Relaxed structures from a DFT study of a free-standing 0.45 nm diameter [111] nanowire of Nb3Al (Pm-3n); 8 atoms per repeat

They can include metastable forms, forms that only their symmetry keeps from distorting, and reference structures, such as a clean host or a free molecule. Many lattices were held, and may come from another functional.

A wire (2 Al and 6 Nb atoms), relaxed in PBEsol:
8
Lattice="9.0151 0 0 0 14.8 0 0 -7.4 12.8172" pbc="T F F"
Al 4.097 4.701 4.73
Nb 2.387 2.784 5.408
Nb 6.279 4.058 6.336
Nb 1.679 4.957 6.27
Nb 4.849 2.309 6.506
Al 8.859 3.007 6.712
Nb 4.011 4.81 7.382
Nb 2.398 2.975 7.925

A wire (2 Al and 6 Nb atoms), relaxed in r2SCAN:
8
Lattice="9.0151 0 0 0 14.8 0 0 -7.4 12.8172" pbc="T F F"
Al 4.073 4.696 4.738
Nb 2.376 2.761 5.415
Nb 6.321 4.1 6.312
Nb 1.642 4.943 6.272
Nb 4.916 2.339 6.487
Al 8.848 2.975 6.707
Nb 3.994 4.817 7.392
Nb 2.388 2.969 7.946

A wire (2 Al and 6 Nb atoms, spin-polarized), relaxed in r2SCAN:
8
Lattice="9.0151 0 0 0 14.8 0 0 -7.4 12.8172" pbc="T F F"
Al 4.154 4.665 4.868
Nb 2.518 2.613 5.439
Nb 1.573 4.817 6.071
Nb 6.465 4.495 6.325
Al 8.761 2.882 6.415
Nb 5.087 2.57 6.765
Nb 3.834 4.701 7.5
Nb 2.166 2.857 7.885
